DFT results

- Cl diffusion along the coincidence interface of Mo(110) with bcc Ta(110), CSL-type match of 9:8 surface cells, in-plane rotation 19.5°, Ta strain 1.1% and 1.1%: r2SCAN (remark: this method missed its lab check; an idealized interface; metastable, as the host can rebuild around the defect; the defect probably lies lower away from the interface; an atom of the conductor has entered the other material) energy difference between the Cl interstitial or interstitialcy and the most stable state of Cl there 3.14 eV